{"compound": "amorphous InGaZnO4 with 6.9 OH per nm²", "system": "band of the Ga-O stretch of O bonded to Al, Ga and In (mixed with the symmetric In-O stretch of O bonded to Al, Ga and In; one mode per cell) at the reacting site after the step O-H* + O-AlMe2* → (O)2AlMe* + CH4 (earlier: AlMe3 monomer binds at O-H and loses Me as CH4), 1.2 nm² cell", "method": "r2SCAN+rVV10", "remark": "not checked against measurements; one small patch, and a learned potential made the glass; noisy force constants; the product may have lower forms", "surface-normal component of the infrared intensity per cell [km/mol]": 15}
{"compound": "reactant complex of the gas-phase abstraction Ti(CH3)2Cp2 + CH3 → Ti(CH2)(CH3)Cp2 + CH4", "system": "in the doublet electronic state", "method": "PBE0-D3(BJ)//ωB97X-D3(BJ)", "remark": "not checked against measurements", "ΔH(298 K) relative to separated reactants [kJ/mol]": -4.6}
{"compound": "diamond cubic Si", "space_group": "Fd-3m", "system": "Ge on Si's site next to interstitial Si, net spin 1 μB at charge +1 and 0 μB at charge 0, in a metastable form at charge +1", "method": "HISS", "remark": "it has rearranged away from the named sites; one charge is never the lowest (negative U); this method missed its lab check", "E(+1/0) - E_VBM [eV]": 0.52, "donor ionization energy (+1/0) [eV]": 0.90}
{"compound": "bixbyite indium(III) oxide", "system": "defect pair of N at the O position and Sn at the In position, defect charge 0, C1 point symmetry", "method": "HSE06 at r2SCAN's lattice", "length of the defect's N-Sn bond [Å]": 2.067}
{"compound": "the reaction Co(CO)3(NO)* → Co(CO)3* + NO* on Al/Co-terminated CoAl(110) precovered with 4.4 H per nm²", "system": "0.91 nm² cell", "method": "r2SCAN+rVV10//rev-vdW-DF2", "remark": "the same calculation in rev-vdW-DF2 missed its lab check on clean surfaces' barriers; the program warned about an electronic state; the slab's lower magnetic state isn't used; the clean surface's value is doubtful", "TS energy shift, covered minus clean surface, gas-referenced [eV]": 0.72}
{"compound": "amorphous InGaZnO_x (In/Ga/Zn molar ratio 2/1/1)", "system": "metal atom (of those within 4 Å) whose 1s level changes most at interstitial H (charge +1)", "method": "r2SCAN", "remark": "such values missed their lab check; a learned potential made the glass; some sites include a lasting rearrangement of the glass", "arithmetic mean of the unsigned ⁷¹Ga quadrupole couplings C_Q (eQV_zz/h) at 7 such gallium sites [MHz]": 19.4, "⁷¹Ga nuclear quadrupole coupling constant C_Q (smallest absolute value, 7 sites with Ga in that position) [MHz]": 15.0, "⁷¹Ga QCC magnitude (C_Q), max. of 7 sites where the metal is Ga [MHz]": 25.4, "1σ width of the distribution of ⁷¹Ga quadrupolar coupling magnitudes C_Q over 7 sites where that atom is gallium [MHz]": 4.0}
{"compound": "copper dialuminide", "space_group": "#140", "system": "Cl randomly substituted for Al, 11.9 defects per 100 lattice sites, i.e. 18% of the Al sublattice", "method": "r2SCAN on PBEsol geometries", "remark": "the lattice partly rebuilt itself on relaxing; a cell changed shape, which a film might not allow", "approximate Cu share of the projected DOS at the Fermi level [%]": 55, "approximate Al share of the projected DOS at the Fermi level [%]": 37, "approximate Cl share of the projected DOS at the Fermi level [%]": 8}
{"compound": "Ni", "space_group": "Fm-3m", "system": "free-standing 0.73 nm thick (110) film, 6 atomic layers, 300 K, current along [001]", "method": "RPBE on rescaled PBEsol geometries", "remark": "not checked against measurements", "ballistic conductance normalised to width [G₀/nm]": 13.2, "ballistic conductance per unit cross-sectional area [×10¹⁵ S/m²]": 1.36, "ratio of ballistic conductance per cross-sectional area to that of the bulk": 0.770, "conductivity ratio σ/σ_bulk assuming equal, constant relaxation times": 0.726, "ratio of majority-spin to total ballistic conductance [%]": 32}
{"compound": "oxidative addition of PH3 to Rh(acac)(CO) to form RhH(acac)(PH2)(CO) in the gas phase", "system": "acac: acetylacetonate", "method": "PBE0-D3(BJ)//ωB97X-D3(BJ)", "remark": "the same calculation in ωB97M-V missed its lab check on transition metals' reaction enthalpies; the bond is only partly broken in the product", "enthalpy change of the reaction at 298 K [kJ/mol]": -136.4}
{"compound": "substitutional fluorine impurity (F_O) in an amorphous oxide of In and Ga in the atomic ratio 1:5", "system": "on a threefold-coordinated O site with Ga neighbors at 1.87, 1.91 and 1.92 Å in the pristine host", "method": "HISS", "remark": "a learned potential made the glass; not checked against measurements; one site in one model; includes a lasting rearrangement of the glass", "Fermi level, counted upwards from the conduction band minimum, at which the ion takes two electrons and parts into a neutral O vacancy and a distant ion (charge +1) [eV]": 0.00}
{"compound": "reaction Ru(cod)(CO)3* → Ru(cyclo[CCH2CH2CHCHCH2CH2CH])(CO)3* + H* on Ru(0001) precovered with 7.5 NH per nm²", "system": "1.59 nm² cell, cod: 1,5-cyclooctadiene", "method": "harmonic transition-state theory on r2SCAN+rVV10//rev-vdW-DF2", "remark": "the same calculation in rev-vdW-DF2 missed its lab check on clean surfaces' barriers; it may split as it lands; the layer has a lower arrangement that the search missed; the barrier may be too high, as the path starts above the reactants' lowest state; the saddle has no imaginary mode on a rigid slab; may be too fast, as any rise to the separated fragments isn't counted", "log10 of the forward rate constant in s⁻¹ at 200 °C": 3.1, "log10 of the forward rate constant in s⁻¹ at 300 °C": 4.8, "log10 of the forward rate constant in s⁻¹ at 400 °C": 6.0}
{"compound": "the reaction cyclo[C(CH)CCCCH(O)]* → CHC(C)CH(O)CC* on Ir(100)", "method": "r2SCAN+rVV10//rev-vdW-DF2", "remark": "the same calculation in rev-vdW-DF2 missed its lab check", "E_a from the adsorbed reactant [eV]": 0.81}
{"compound": "iron monoaluminide", "space_group": "#221", "system": "[110] tensile deformation with full transverse and shear relaxation", "method": "r2SCAN", "remark": "a lower, probably false magnetic state was set aside; run without spin, though a magnetic state lies lower at the highest stress; past the first instability in r2SCAN", "[001] lateral strain at a longitudinal tensile strain of 22.5% [%]": -5.3, "[001] lateral strain at a longitudinal tensile strain of 25% [%]": -5.5, "[001] lateral strain at a longitudinal tensile strain of 27.5% [%]": -5.7, "[001] lateral strain at a longitudinal tensile strain of 30% [%]": -5.9, "[001] lateral strain at a longitudinal tensile strain of 32.5% [%]": -6.3}
{"compound": "product complex of the gas-phase ligand exchange Sc(MeCp)3 + AlCl3 → Sc(MeCp)2Cl + Al(MeCp)Cl2", "system": "spin multiplicity 1", "method": "ωB97X-D3(BJ)", "S − ΣS(free reactants) at 298 K, 1 bar [J/(mol K)]": -189.1, "scandium–chlorine interatomic distance for the additional bond joining the reactants [Å]": 2.57, "bond order (Mayer) of the additional Sc···Cl bonding interaction between the reactants": 0.54, "Hirshfeld partial charge summed over the first reactant's atoms [e]": 0.12}
{"compound": "single Pd-for-N substitution in the top atomic plane of a TiN(100) slab", "system": "palladium relaxes away from the ideal site", "method": "BEEF-vdW on rescaled rev-vdW-DF2 geometries", "remark": "the same calculation in rev-vdW-DF2 missed its lab check on pure metals", "ΔE_sub for Pd replacing N, bulk Pd and gas-phase NH3 − 3/2 H2 references [eV]": 1.35, "energy change on moving the impurity to this site from an equivalent site 4.3 Å below the surface [eV]": -4.62}
{"compound": "titanium monosilicide", "space_group": "#62", "system": "Al diffusion via vacancies, substituting for Si, with an Si vacancy partner, cell setting b < c < a", "method": "r2SCAN", "remark": "not checked against measurements", "E_b(solute–vacancy), with E_b > 0 for attraction [eV]": -0.02}